Compound & Symmetry & Case & Functional & Remark & Substitution energy [eV] \\
\hline
VSi₃C₄ & P3m1, no. 156 & N_C (site 4 of 4), 1 in 16 & SevenNet-l3i5 (machine-learned potential) & - & -1.2 \\
TaNbC₂ & P6̄m2, no. 187 & W_Nb, 1 in 8 & r2SCAN+SOC & doubtful: it includes the strain energy of another functional's geometry & 1.4 \\
MoNiP & P6̄2m, no. 189 & Sb_P (3-fold site), 1 in 9 & PET-OMAD-S (machine-learned potential) & - & 3.0 \\
CdZnTe₂ & P3m1, no. 156 & Li_Zn, 1 in 9 & SevenNet-0+D3(BJ) (machine-learned potential) & - & -0.8 \\
Ca₂In₂O₅ & Ima2, no. 46 & Ge_In (4-fold site), 1 in 8 & PBE & - & 0.1 \\
Zr₃GeO₈ & I4̄2m, no. 121 & Nb_Zr (4-fold site), 1 in 6 & PBE & - & 3.2 \\
L12 YPt3 & Pm-3m & Co substituting for Pt, 1 in 24 & PBEsol & - & 1.7 \\
CsCl-type ruthenium aluminide & - & Si_Al, 1 in 16 & r2SCAN & - & -0.4 \\
Ti₂PdZn & P4mm, no. 99 & Cu_Zn, 1 in 8 & PET-MAD-S 1.6 (machine-learned potential) & - & 0.2 \\
GeSiO₄ & C2, no. 5 & Cl_O (site 5 of 5), 1 in 24 & r2SCAN+rVV10 & doubtful: it includes the strain energy of another functional's geometry & 5.6 \\
YScInN₃ & P3m1, no. 156 & Sn_Sc, 1 in 4 & vdW-DF & doubtful: it includes the strain energy of another functional's geometry & 5.9 \\
2H-tungsten disulfide & P6₃/mmc, no. 194 & Ta_W, 1 in 8 & revPBE & doubtful: it includes the strain energy of another functional's geometry & -0.6 \\
CoNi3Si8 & Pmmm & Mn substituting for Ni (site 1 of 2), 1 in 6 & LDA & doubtful: it includes the strain energy of another functional's geometry & 0.4 \\
palladium disulfide (PdS₂) & Pbca, no. 61 & Rh_Pd, 1 in 8 & PBE+D3(BJ) & - & -0.1 \\
NbWS₄ & P6̄m2, no. 187 & Br_S (next to 3 W), 1 in 16 & optB88-vdW & doubtful: it includes the strain energy of another functional's geometry & 1.3 \\
NbMoSe₄ & P6̄m2, no. 187 & Te_Se (next to 3 Nb), 1 in 16 & LDA & doubtful: it includes the strain energy of another functional's geometry & 0.8 \\
M'-type yttrium tantalate & - & Cl_O (4-fold site), 1 in 16 & r2SCAN & doubtful: it includes the strain energy of another functional's geometry & 5.6 \\
InGaAlSb₃ & P3m1, no. 156 & Pb_In, under +1% of biaxial strain in the (0001) plane (on the ordered crystal's own axes), 1 in 4 & RPBE & doubtful: it includes the strain energy of another functional's geometry & 0.8 \\
RhPtNiAl₃ & C2, no. 5 & Ag_Ni, 1 in 4 & PBEsol & - & 1.2 \\
Sc₃InGa₂N₆ & Cm, no. 8 & Si_In, 1 in 4 & r2SCAN & doubtful: it includes the strain energy of another functional's geometry & -0.3 \\
boron phosphide (BP) & I4̄m2, no. 119 & S_P, under +1.6% of biaxial strain in the (001) plane, 1 in 16 & BLYP+D3(BJ) & doubtful: it includes the strain energy of another functional's geometry & 1.6 \\
NbW₂MoSe₈ & Pmm2, no. 25 & Cl_Se (next to 2 Mo and 1 W), 1 in 16 & PBE & doubtful: it includes the strain energy of another functional's geometry & 0.5 \\
SrCu₄As₂ & R3̄m, no. 166 & Y_Sr, 1 in 4 & r2SCAN & - & -0.1 \\
GaAl₄PSb₄ & R3m, no. 160 & Pb_Al (site 2 of 4), 1 in 16 & MACE-MPA-0 (machine-learned potential) & - & 0.7 \\